Calculated properties

Calculations on ZnSr₂O₃ in P3̄m1, #164 with rigid-ion Morse (force field) yield a softest optical mode frequency at q = 0 (negative if unstable) of -63.06 1/cm.

With MACE-MPA-0 (machine-learned potential), we obtain for MnBa₂SO₆ in P4/mmm, #123 (remark: not the ground state) a softest optical mode frequency at q = 0 (negative if unstable) of -724.7 1/cm.